Computed values

Formula, Space group, Method, Formation enthalpy [eV/atom], observed
NaSb, "P21/c, monoclinic", AM05, -0.30, "formation enthalpy = -15.8 kcal/mol, or -0.343 eV/atom (monoclinic, 298 K)"